{"compound": "RuCa2O5", "space_group": "P21/c", "method": "r2SCAN+rVV10", "volume per atom [A^3/atom]": 14}
{"compound": "FeCu4Ca2LiO8", "space_group": "P-4m2", "method": "r2SCAN+U", "volume per atom [A^3/atom]": 11}
{"compound": "Zr4VMn6Si", "space_group": "P-3m1", "method": "r²SCAN", "volume per atom [A^3/atom]": 17}
{"compound": "Bi2MoO5", "space_group": "Pc", "method": "r2SCAN+rVV10", "volume per atom [A^3/atom]": 15}
{"compound": "NbCrYO7", "space_group": "P21/c", "method": "r2SCAN+rVV10", "volume per atom [A^3/atom]": 14}
{"compound": "Ge2WO5", "space_group": "Pbcn", "method": "r²SCAN", "volume per atom [A^3/atom]": 14}
{"compound": "SnCrS3", "space_group": "R3c", "method": "r²SCAN", "volume per atom [A^3/atom]": 20}
{"compound": "Sn2SiO4", "space_group": "C2", "method": "r2SCAN+rVV10", "volume per atom [A^3/atom]": 16}